Within hybrid DFT (HSE06), the (Ca_Hf + Nb_Hf) complex in monoclinic hafnium dioxide (No. 14) (charge -2, spin 1/2, about C1 symmetry, nucleus: Nb with 7 O at 1.95 to 2.27 Å, part of the defect and with the most spin) (remark: transition-metal guests' couplings missed their lab check; much of the isotropic part may be the PAW potential's error; the PAW potential put a test molecule's isotropic part far off; the orbital term is left out, and may be large) is found to have a ⁹³Nb HFC principal value (smallest in magnitude) of -112 MHz, a ⁹³Nb principal hyperfine coupling constant of intermediate magnitude of -205 MHz, a principal component of A(⁹³Nb) with the largest absolute value of -463 MHz and an A_iso,core(⁹³Nb) of -48.2 MHz.